{"formula": "Cs₂ZnSnTe₄", "sg": "#121", "xc": "HSE06", "theoretical E_gap [eV]": 1.62}
{"formula": "CoSbAs", "sg": "#14", "xc": "GGA-PBE", "total magnetic moment per atom [μ_B/atom]": 0.00}
{"formula": "InSe", "sg": "#122", "xc": "HSE06", "theoretical E_g (direct) [eV]": 1.92, "measured": "InSe (hexagonal layered): smallest direct gap = 1.4 eV"}
{"formula": "Ni₂FeGe", "sg": "#225", "xc": "r²SCAN", "mean atomic volume [Å3/atom]": 11.6}
{"formula": "cubic perovskite KOsO₃", "xc": "r2SCAN+rVV10", "density [g/cm^3]": 7.87, "E_coh per atom [eV per atom]": 5.10}
{"formula": "CsMnVO₄", "sg": "#166", "xc": "r2SCAN+U", "mean atomic volume [Å3/atom]": 20.4}
{"formula": "LiC₂O₄(BF₄)", "sg": "#8", "xc": "r²SCAN", "enthalpy of formation [eV per atom]": -2.25}
{"formula": "RaRuPdSb₂", "sg": "#129", "xc": "r²SCAN", "total magnetic moment per atom [μ_B/atom]": 0.00}
{"formula": "TlCrCl3", "sg": "C2/c", "xc": "r²SCAN", "enthalpy of formation [eV per atom]": -1.34}
{"formula": "HoRuB2", "sg": "Pnma", "xc": "GGA-PBE", "density [g/cm^3]": 9.65, "formation energy ΔE_cp relative to the most competing phases [meV/atom]": -18, "DOS at E_F [per eV per atom]": 0.69}
{"formula": "Eu₂CoH₆Cl", "sg": "#166", "xc": "r²SCAN", "enthalpy of formation [eV per atom]": -0.83}
{"formula": "MnF₃", "sg": "#65", "xc": "r2SCAN+U", "density [g/cm^3]": 3.08, "formation energy ΔE_cp relative to the most competing phases [meV/atom]": 69, "DOS at E_F [per eV per atom]": 0.16, "measured": "MnF3 (triclinic, distorted rhombohedral, P-1): density = 3.66 g/cm³ (powder, X-ray diffraction)"}